formula & symmetry & functional & E_f [eV per atom] \\
\hline
Ta3In & Cmmm, No. 65 & SCAN+rVV10 & 0.0 \\
Y3BiO7 & Cmcm, No. 63 & PBEsol & -2.8 \\